We ran PBEsol on rescaled r2SCAN geometries on a free-standing 1.18 nm diameter [2-1-10] nanowire of hexagonal NbSi2 in P6222 (36 atoms per repeat, as Nb12Si24) (remark: not checked against measurements; partly reconstructed from the ideal cut) and found that its energy per atom relative to the bulk crystal at 0 K is 0.776 eV per atom and its excess energy normalized by the nominal surface area at 0 K is 2.53 J/m².
We ran r2SCAN meta-GGA on a free-standing 0.43 nm diameter [111] nanowire of TaC in Fm-3m (10 atoms per repeat, as Ta5C5) (remark: not checked against measurements; partly reconstructed from the ideal cut; magnetic here, unlike the bulk, perhaps spuriously) and found that its energy per atom relative to the bulk crystal at 0 K is 2.319 eV per atom and its excess energy normalized by the nominal surface area at 0 K is 3.57 J/m².